Computed values

Rb2SiCl6 [Fm-3m, no. 225] | r²SCAN+rVV10 | computed smallest valence-to-conduction band separation at the same k-point 3.53 eV
gamma-manganese monosulfide | HSE06 | computed smallest valence-to-conduction band separation at the same k-point 3.99 eV